Calculations on the etch step (*O)ZrF3 + HCl(g) → *OH + ZrClF3(g) (HCl breaking the last Zr-O back bond; once the site has reacted with 2 HF; Zr in place of the reacting Si atom; the site also has a dative bond to *OH) on α-cristobalite SiO$_{2}$(101) at a single-silanol coverage of 4.9 groups/nm² (lateral cell size: 1.63 nm²) with rev-vdW-DF2//r2SCAN+rVV10 (remark: r2SCAN+rVV10 missed its lab check on barriers) yield an E$_{a}$ (from the adsorbed state) of 0.47 eV, a ΔE$_{TS}$ vs. isolated reactants of 0.16 eV, an activation energy of the reverse reaction starting from the adsorbed products of 0.44 eV and an overall reaction barrier, taken as the greatest climb from any state to a later one on the energy profile including desorption of 1.21 eV.
With HSE06 on r2SCAN geometries, we obtain for an O atom (bonded to 1 In and 3 Zn; 2.88 Å from the defect) at interstitial H (charge +1; as a hydroxyl; nearest metals Zn at 2.5 Å, Ga at 2.5 Å, Zn at 2.5 Å, In at 2.7 Å and In at 2.7 Å) in amorphous InGaZnO_x (In/Ga/Zn molar ratio 2/1/2) (remark: such values missed their lab check; a learned potential made the glass; includes a lasting rearrangement of the glass) a ¹⁷O C_Q of -2.39 MHz.
Calculations on the reaction Si3H8* → SiH3SiH2* + SiH3* on Si-terminated C54-TiSi2(111) precovered with 1.7 C6H6 per nm² (1.82 nm² cell) with harmonic transition-state theory on RPBE//rev-vdW-DF2 yield a log10 of the reverse rate constant in s⁻¹ at 300 °C, per site at unit coverages of 2.5 and a log₁₀ of the reaction probability per gas-surface collision at 300 °C, without blocking by the layer of -17.3.
Calculations on a surface Ta atom (bonded to 5 N, and to O of the adsorbate; 0.5 Å below the adsorbate-free surface's top heavy atom) beside reacted SOCl2 (split into OS (on Ta) and 2 × Cl (on Ta)) on clean c-TaN(100) with a distorted structure (at a coverage of 0.65/nm²) with r2SCAN+rVV10 (remark: the thin slab distorts; the surface is metastable, as it has a lower form; other products may be lower) yield a minimum Ta–N bond length of 2.18 Å, a longest Ta–N bond length of 2.34 Å and an interatomic distance of the Ta-O bond (substrate to adsorbate) of 1.95 Å.
Calculations on Si3Ge (P-4m2) with Bi on 0.521% of the Si sites (1.9×10²⁰ cm⁻³) (ordered alloy, periodic array of neutral dopants, site beside 2 Si and 2 Ge, at the undoped r2SCAN lattice, site symmetry mm2, no spin-orbit coupling) with TASK on r2SCAN geometries (remark: not checked against measurements; another form is close in energy, and other methods may prefer it; the sampled k-points may miss some valleys) yield an electron Fermi energy (E$_{F}$ − E$_{c}$) with the donors replaced by host atoms and their electrons compensated by jellium of 0.269 eV.
With LAK on r2SCAN geometries, we obtain for an O atom (bonded to 1 In, 2 Ga and 1 Zn; 3.55 Å from the defect) at interstitial H (charge +1; as a hydroxyl; nearest metals Ga at 2.3 Å, Zn at 2.5 Å, In at 2.6 Å, Ga at 3.0 Å and In at 3.2 Å) in amorphous In-Ga-Zn oxide (In:Ga:Zn = 2:3:1) (remark: such values missed their lab check; a learned potential made the glass) a ¹⁷O C_Q of 3.56 MHz.
With HISS, we obtain for a Ti vacancy (VTi) in anatase titanium(IV) oxide (I4$_{1}$/amd) (total magnetic moment 0 μB for q = -2 and 1 μB for q = -3, metastable configuration at q = -2) (remark: one charge is never the lowest (negative U)) a generalised configuration coordinate offset ΔQ between the -2 and -3 charge states of 5.26 amu^½ Å and a largest atom displacement on changing charge state, -2/-3 of 1.10 Å.
Calculations on the reaction Al* + F* + NH3(g) → Al(NH2)* + HF(g) at a top Al atom (originally bonded to 3 O and 3 F) on fluorinated α-Al$_{2}$O$_{3}$(0001), θ(F) = 15.3 nm⁻² (in-plane supercell area: 1.37 nm2) with ωB97M-V//r2SCAN+rVV10 (remark: not checked against measurements) yield a reaction energy ΔE for taking up the ligand of 0.72 eV.
Calculations on the gas-phase SnHCl + AlH$_{3}$ ligand-exchange product complex before dissociation into SnH$_{2}$ and AlH$_{2}$Cl (S = 0) with PBE0-D3(BJ)//ωB97X-D3(BJ) (remark: not checked against measurements) yield an enthalpy relative to the separated reactants at 298 K of -181.4 kJ/mol.
With harmonic transition-state theory on RPBE//rev-vdW-DF2, we obtain for the reaction of adsorbed Mo(NH)I$_{3}$ to form adsorbed Mo(HI)NI$_{2}$ at the molybdenum/nitrogen-terminated (001) face of beta-phase Mo$_{2}$N (remark: only an estimate, as no saddle converged) a 300 °C reverse rate constant, log10(k/s⁻¹) of 12.7.
Calculations on a shorted metal-ferroelectric-metal structure of Pca2_1 Hf$_{0.5}$Zr$_{0.5}$O$_{2}$(001) with N-terminated TiN(111) as top and bottom electrodes (8 cation planes thick, ordered alloy, rock-salt TiN strained to fit the film, abrupt single-domain model, polarization counted from cubic fluorite, with 1 O removed for each outermost cation at its top interface, polarized toward the top interface) with PBEsol on r2SCAN+rVV10 geometries (remark: not checked against measurements; an electrode reconstructed) yield an out-of-plane electric field in the film (negative when opposite to the polarization) of -4.4 MV/cm.
Calculations on the recoil ejection of F from the surface of initially bare diamond(100), with symmetric dimers (2×1), then modified (added F: 2.0 per nm²) (outermost F atom with 1 F-C bond to the surface, recoil along the outward surface normal, 1.01 nm² cell, 0 K) with RPBE on r2SCAN geometries (remark: the same calculation in r2SCAN missed its lab check on differences between elements' cohesive energies) yield a rigid dissociation energy for loss of neutral F (no atoms relaxed) of 4.91 eV.